DFT results

Q: What does LAK on r2SCAN geometries give for a Ga atom (bonded to 5 O at 1.86 to 2.00 Å) in a-InGaZnO (In:Ga:Zn = 1:4:1) (defect-free quenched configuration #8) (remark: such values missed their lab check; a learned potential made the glass)?
A: The C_Q(⁷¹Ga) is -7.4 MHz.

Q: What does HSE06 on r2SCAN geometries give for a Ga atom (with a share of the trapped electrons; neighbours O at 1.86, 1.90 and 1.99 Å; nearest metal Ga at 2.41 Å; 3.02 Å from the defect) at interstitial H (charge -1; as a hydroxyl; nearest metals Ga at 2.6 Å, Ga at 2.7 Å, Ga at 2.8 Å, Ga at 2.9 Å and Ga at 3.0 Å) in non-crystalline In-Ga oxide of metal composition In:Ga = 1:5 (remark: such values missed their lab check; a learned potential made the glass; metals trap two of the electrons, and in HSE06 such forms are almost never as stable as charge +1; includes a lasting rearrangement of the glass)?
A: The C_Q(⁷¹Ga) is -27.0 MHz and the quadrupolar asymmetry is 0.79.

Q: What does r2SCAN give for a Ga atom (bonded to 4 O; 3.54 Å from the defect) at an O vacancy with one H 2.1 Å away (charge -1; as H on metal; the missing O was bonded to 3 Ga; the metals nearest to the vacant site are Ga at 1.5 Å, Ga at 1.7 Å, Ga at 2.5 Å, Ga at 3.5 Å and Zn at 3.5 Å) in non-crystalline Ga-Zn oxide of metal composition Ga:Zn = 5:1 (remark: such values missed their lab check; a learned potential made the glass; metals trap two of the electrons)?
A: The C_Q(⁷¹Ga) is -13.0 MHz and the quadrupolar asymmetry is 0.55.

Q: What does r2SCAN give for a Ga atom (bonded to 4 O and 1 H; to 4 O without the defect; 1.78 Å from the defect) at an O vacancy holding two H (charge +2; as one H on metal and a hydroxyl; the missing O was bonded to 1 In, 1 Ga and 1 Zn; nearest metals Zn at 1.9 Å, Ga at 1.9 Å, In at 2.3 Å, Ga at 3.3 Å and In at 3.7 Å) in a-InGaZnO (In:Ga:Zn = 3:2:1) (remark: such values missed their lab check; a learned potential made the glass)?
A: The C_Q(⁷¹Ga) is 17.0 MHz and the quadrupolar asymmetry is 0.28.

Q: What does HSE06 on r2SCAN geometries give for a Ga atom (bonded to 4 O; 3.71 Å from the defect) at an O vacancy holding one H (charge +1; as H on metal; the missing O was bonded to 3 Ga; nearest metals Ga at 1.9 Å, Ga at 2.1 Å, Ga at 2.1 Å, Ga at 3.0 Å and Ga at 3.2 Å) in amorphous Ga2O3 (remark: such values missed their lab check; a learned potential made the glass; the sign means little, as η is near 1)?
A: The C_Q(⁷¹Ga) is -22.4 MHz.

Task: estimate the HSE06 on r2SCAN geometries result for a Ga atom (bonded to 4 O; 2.73 Å from the defect) at an O vacancy (charge +2; the missing O was bonded to 3 Ga; nearest metals Ga at 2.7 Å, Ga at 2.7 Å, Ga at 3.3 Å, Zn at 3.3 Å and Ga at 3.3 Å) in non-crystalline Ga-Zn oxide of metal composition Ga:Zn = 2:1 (remark: such values missed their lab check; a learned potential made the glass).
Answer: C_Q(⁷¹Ga) 32.7 MHz

Task: estimate the LAK on r2SCAN geometries result for a Ga atom (neighbours O at 1.85, 1.87, 1.93 and 2.02 Å; H at 1.72 Å; nearest metal Ga at 2.89 Å; 1.72 Å from the defect) at interstitial H (charge -1; as H on metal; nearest metals Ga at 1.7 Å, In at 1.9 Å, Ga at 3.0 Å, Ga at 3.3 Å and In at 3.3 Å) in non-crystalline In-Ga oxide of metal composition In:Ga = 1:2 (remark: such values missed their lab check; a learned potential made the glass; usually not the lowest form at this charge).
Answer: C_Q(⁷¹Ga) -11.6 MHz and quadrupolar asymmetry 0.10

Q: What does r2SCAN give for a Ga atom (bonded to 4 O; 2.98 Å from the defect) at an O vacancy (charge +2; the missing O was bonded to 2 Ga and 1 Zn; nearest metals Zn at 1.8 Å, Ga at 2.0 Å, Ga at 2.4 Å, Ga at 3.0 Å and Zn at 3.2 Å) in non-crystalline Ga-Zn oxide of metal composition Ga:Zn = 1:1 (remark: such values missed their lab check; a learned potential made the glass)?
A: The C_Q(⁷¹Ga) is 16.8 MHz and the quadrupolar asymmetry is 0.76.

Task: estimate the LAK on r2SCAN geometries result for a Ga atom (bonded to 4 O; 3.90 Å from the defect) (the lower in coupling of 2 such) at an O vacancy (charge 0; the missing O was bonded to 1 In and 2 Ga; nearest metals Ga at 1.7 Å, Ga at 1.8 Å, In at 2.6 Å, In at 3.2 Å and Zn at 3.5 Å) in a-InGaZnO (In:Ga:Zn = 2:3:1) (remark: such values missed their lab check; a learned potential made the glass).
Answer: C_Q(⁷¹Ga) -8.8 MHz